Cu$_5$MoNbTi (P4/mmm) by SOGGA → density of states within about 0.2 eV of the Fermi energy 0.843 states/eV per atom